Formula & Space group & System & measured & Functional & Remark & Result \\
\hline
CsSbF$_{6}$ & P$\bar{3}$1c & - & - & r²SCAN & - & E$_{f}$ -2.8 eV atom⁻¹ \\
USbP & P4/nmm & - & - & r²SCAN & - & density 9.14 g/cm^3; decomposition energy ΔE$_{d}$ (compound minus competing phases) 86 meV per atom; cohesive energy (E$_{coh}$) 4.61 eV atom⁻¹; Fermi-level density of states 0.29 per eV per atom \\
Tl2PtI5 & P2/m & - & - & r²SCAN+rVV10 & - & E$_{f}$ -0.4 eV atom⁻¹ \\
SrMnP2 & Amm2 & transition: Néel & - & r²SCAN fit to orders, mean field & - & Néel temperature in the mean-field approximation from a fit to the energies of magnetic configurations 1658 K \\
BaPtIn$_{2}$ & Cmcm & - & - & r²SCAN & - & bulk modulus K 51 GPa \\
stibivanite (VSb2O5) & C2/c & - & density 5.12 g/cm³ (stibivanite) & r²SCAN+U+rVV10 & - & density 5.40 g/cm^3; decomposition energy ΔE$_{d}$ (compound minus competing phases) 31 meV per atom \\
HoAu$_{4}$ & Pnma & - & - & GGA-PBE & - & bulk modulus K 113 GPa \\
MnPdCl$_{6}$ & P$\bar{3}$1c & - & - & r²SCAN+U+rVV10 & the magnetic order is undecided & magnetic moment 0.0 μB/atom \\
PtBS & P2$_{1}$/c & - & - & HSE & - & calculated smallest valence-to-conduction band separation at the same k-point 1.24 eV \\
RbSbF$_{6}$ & R$\bar{3}$ & - & - & PBE0 & - & calculated bandgap energy 8.5 eV \\
CoFe3O6 & Cm & - & - & HSE & - & calculated smallest valence-to-conduction band separation at the same k-point 2.65 eV; density 4.92 g/cm^3; decomposition energy ΔE$_{d}$ (compound minus competing phases) 49 meV per atom \\
In$_{3}$O$_{4}$F & C2/m & - & - & an optimally tuned hybrid with spin-orbit coupling & - & calculated bandgap energy 2.8 eV \\